| Crystal | Space group | Functional | Heat of formation [eV per atom] | experiment |
|---|---|---|---|---|
| K2MgTiSi2 | P-4m2 | DFT-r2SCAN | -0.16 | - |
| AgGaSi2P4 | Pc | r2SCAN+rVV10 | -0.25 | - |
| orthorhombic I3RuTl | Pnma, #62 | r2SCAN+rVV10 | -0.31 | - |
| SOF2 | Pca21 | HSE06+D3 | -1.58 | - |
| cubic Mg4O3Sc4 | F-43m, #216 | r2SCAN+rVV10 | -1.48 | - |
| tetragonal N2ScTi | P4/mmm, #123 | DFT-r2SCAN | -2.01 | - |
| tetragonal Li2N4SiW | I-4, #82 | DFT-r2SCAN | -0.95 | - |
| tetragonal F4Fe | I4_1/a, #88 | r2SCAN+U | -2.08 | - |
| rhombohedral Se2TlY | R-3m, #166 | r2SCAN+rVV10 | -1.61 | - |
| tetragonal GeTeTi | P4/nmm, #129 | r2SCAN+rVV10 | -0.63 | - |
| triclinic Al2Ca4Ge2O12 | P1, #1 | r2SCAN+rVV10 | -2.73 | - |
| Ta5Al3 | P-4m2 | DFT-r2SCAN | -0.18 | - |
| orthorhombic Cs2Hg3Sb | Fmmm, #69 | DFT-r2SCAN | -0.38 | - |
| Sc2Hf5N8 | Immm | DFT-r2SCAN | -1.94 | - |
| monoclinic AsGeO2Sc2 | P2_1/m, #11 | DFT-r2SCAN | -2.33 | - |
| monoclinic Al2BaO12SrTi2Y2 | Cm, #8 | DFT-r2SCAN | -3.47 | - |
| orthorhombic Bi2InK2Rb | Ibam, #72 | r2SCAN+rVV10 | -0.47 | - |
| Ag5Au5Ga2Al33N35 | P3m1 | DFT-r2SCAN | -1.36 | - |
| InTe | Pm-3m | r2SCAN+rVV10 | -0.12 | InTe (I4/mcm): formation enthalpy = -17.2 kcal/mol, or -0.373 eV/atom (298 K) |
| hexagonal Be2O8W3 | P6_3mc, #186 | DFT-r2SCAN | -2.27 | - |
| orthorhombic ordered Ge0.5Si0.5N | Pna2_1, #33 | DFT-r2SCAN | -0.54 | - |
| rhombohedral Al2O6Sr3 | R-3c, #167 | DFT-HSE06 | -3.02 | Al2O6Sr3 (Pa-3): formation enthalpy = -3544.7 kJ/mol, or -3.3398 eV/atom (298 K) |
| orthorhombic BaK2O4Ti | Pnma, #62 | HSE06+D3 | -2.55 | - |
| Nb3Ir4In2Sb3 | P-43m | r2SCAN+rVV10 | -0.53 | - |
| orthorhombic BiCaLi6Pb2 | Immm, #71 | DFT-r2SCAN | -0.39 | - |
| orthorhombic Ge6La2Ni | Cmce, #64 | DFT-r2SCAN | -0.59 | - |
| trigonal CoMn9N12Zn2 | P-3m1, #164 | DFT-r2SCAN | -0.40 | - |
| orthorhombic PaTe5 | Cmcm, #63 | vdW-DF-cx | -0.42 | - |
| alpha-N2SZr2 | - | DFT-HSE06 | -1.87 | - |
| orthorhombic AlRh3Zn2 | Cmmm, #65 | DFT-r2SCAN | -0.72 | - |
| monoclinic AuCdCuSiTe4 | Pc, #7 | HSE06+D3 | -0.16 | - |
| Dy4HfMo3O14 | R-3 | r2SCAN+U | -3.22 | - |